First-principles data

Within r²SCAN molecular dynamics, one impact of a neutral 15 eV Ar atom on freestanding graphene (incident along the normal, aimed at a point 0.1 Å from the highest C atom, on a line that passes 0.10 Å from C at the top and 1.36 Å from C at the top, slab at 0 K) (remark: one trajectory, not a mean) is found to have an E_kin of the remaining atoms at the final time step (172 fs) of 4.51 eV, a rise in the system's potential energy when the run ends at 172 fs of 7.93 eV and an accumulated damping loss E_damp to the surrounding solid at the last time step (t = 172 fs) of 1.62 eV.

Within r²SCAN molecular dynamics, one impact of a neutral 4 eV Xe atom on clean Pt(111) (approach at 45° from perpendicular, extrapolated incoming path passing two first-layer Pt atoms at 0.89 and 1.11 Å, target temperature 0 K) (remark: one trajectory, not a mean) is found to have an E_kin of the remaining atoms at the final time step (430 fs) of 0.67 eV, a rise in the system's potential energy when the run ends at 430 fs of 0.77 eV and an accumulated damping loss E_damp to the surrounding solid at the last time step (t = 430 fs) of 0.35 eV.